[r2SCAN meta-GGA] reduced-density amorphous InGaZnO₄ (ρ = 4.75 g cm⁻³), Zn atom (bonded to 4 O; 2.68 Å from the defect) at an O vacancy holding two H (charge +2; as one H on metal and a hydroxyl; the missing O was bonded to 2 In and 1 Zn; nearest metals In at 2.0 Å, Zn at 2.5 Å, Zn at 2.8 Å, Zn at 3.7 Å and Ga at 4.0 Å) (remark: such values missed their lab check; a learned potential made the glass; includes a lasting rearrangement of the glass): nuclear quadrupole coupling constant C_Q of ⁶⁷Zn = 27.7 MHz, EFG asymmetry parameter η = 0.13